DFT results

Compound	Symmetry	Case	Theory	Result	experimental value
KTbGeS4	P21	-	r²SCAN	Kurtz–Perry effective second-harmonic generation coefficient dKP 4.18 pm/V; max. d_SHG (all polarizations parallel) 9.95 pm/V; Miller's ratio 0.092 pm/V	-
AgHg2InTe4	I-42m	-	r2SCAN+rVV10	u_rms of Ag along c at 298 K 0.182 Å; u_rms of Ag perpendicular to c at 298 K 0.192 Å; u_rms of Hg along c at 298 K 0.203 Å; u_rms of Hg perpendicular to c at 298 K 0.193 Å; u_rms of In along c at 298 K 0.134 Å; u_rms of In perpendicular to c at 298 K 0.143 Å	-
Ba3TmRu2O9	P63/mmc	-	r²SCAN	first moment of the normalized barium partial phonon density of states 93 cm^-1; first moment of the normalized thulium partial phonon density of states 151 cm^-1; first moment of the normalized ruthenium partial phonon density of states 268 cm^-1; first moment of the normalized oxygen partial phonon density of states 386 cm^-1	-
Cd(BH4)2	P42nm	hole-type charge carriers	r2SCAN + spin-orbit coupling	Seebeck coefficient α for a doping density of 1e+18/cm³ at room temperature 662 μV K⁻¹; Seebeck coefficient α for a doping density of 1e+19/cm³ at room temperature 465 μV K⁻¹; Seebeck coefficient α for a doping density of 1e+20/cm³ at room temperature 278 μV K⁻¹; Seebeck coefficient α for a doping density of 1e+21/cm³ at room temperature 141 μV K⁻¹	-
scheelite-type CaSeO4	-	-	r²SCAN	volume per atom 12 Å^3/atom	-
NiPtCuGa	Pmmm	-	PBEsol + spin-orbit coupling	resistivity temperature coefficient α at room temperature 0.35 % per K; 77 K resistivity 2.3 μΩ-cm; lowest 8 nm nanowire resistivity among the three axes at room temperature 26 μΩ-cm; current-weighted average electron MFP ⟨ℓ⟩ at room temperature 14 nm; τ_Drude (300 K) 27 fs; electronic thermal conductivity κe at room temperature estimated using the Wiedemann-Franz law 56 W/mK	-
Ca3MgFe2(CO3)6	P-1	-	r2SCAN+U	E_f -2.2 eV atom⁻¹	-
DyPtGa	Pnma	-	r²SCAN	dimensionless electron–phonon coupling (EPC) strength λ 0.53; partial λ of the lowest three phonon branches relative to λ_tot 29 %; superconducting critical temperature Tc in the absence of 4f moments 0.88 K; anisotropic superconducting Tc neglecting 4f magnetic moments 0.90 K; superconducting transition temperature from the McMillan equation without 4f moments 1.0 K; Tc (Allen-Dynes, no 4f moments) 1.0 K	-
tetragonal zircon BiVO4	I41/amd	-	HSE	electronic part of the relative permittivity (εel) 5.02; index of refraction 2.24; Δn 0.297; sub-bandgap reflectance 0.147; electronic polarisability 11.7 Å³ per formula unit	BiVO4 (phase not stated): refractive index 2.45 (single crystal, at 670 nm, mean refractive index)
RhSi3P3	P21	holes	r2SCAN + spin-orbit coupling	Seebeck coefficient α for a doping density of 1e+18/cm³ at room temperature 582 μV K⁻¹; Seebeck coefficient α for a doping density of 1e+19/cm³ at room temperature 384 μV K⁻¹; Seebeck coefficient α for a doping density of 1e+20/cm³ at room temperature 192 μV K⁻¹; Seebeck coefficient α for a doping density of 1e+21/cm³ at room temperature 51 μV K⁻¹	-
HfB12	Fm-3m	-	r²SCAN	F_vib including zero-point energy at 50 K 118 meV per atom; F_vib including zero-point energy at 100 K 117 meV per atom; F_vib including zero-point energy at 200 K 113 meV per atom; F_vib including zero-point energy at 298 K 105 meV per atom; F_vib including zero-point energy at 600 K 55 meV per atom; F_vib including zero-point energy at 1000 K -59 meV per atom	-
ZnGaAlO4	Imma	-	r²SCAN	αV/3 at 100 K 1.5 ×10⁻⁶ K⁻¹; αV/3 at 200 K 4.4 ×10⁻⁶ K⁻¹; αV/3 at room temperature 6.3 ×10⁻⁶ K⁻¹; αV/3 at 400 K 7.2 ×10⁻⁶ K⁻¹; αV/3 at 500 K 7.8 ×10⁻⁶ K⁻¹; αV/3 at 700 K 8.3 ×10⁻⁶ K⁻¹	-
ordered GaTe0.25Se0.75	P63mc	T/K = 300	r2SCAN+rVV10	lattice thermal conductivity (κl) along [100] 18 W/mK; b-direction phonon thermal conductivity kph 18 W/mK; LTC along the c-axis 0.82 W/mK	-
FeCo2B	Pnma	T/K = 600	r²SCAN	median mean free path (MFP) of heat-conducting phonons 12 nm; thermal-conductivity-weighted median phonon group velocity 3.3 km s⁻¹; median relaxation time τ of the heat carriers 3.4 ps	-
CaZnO2	Pna21	-	r²SCAN	stiffness coefficient c44 45.3 GPa; stiffness coefficient c55 37.5 GPa; stiffness coefficient c66 25.7 GPa	-
BiScS2	P1	-	r2SCAN+rVV10	maximum phonon frequency 383 cm^-1; frequency of the highest longitudinal optical (LO) mode at the Γ point 383 cm^-1	-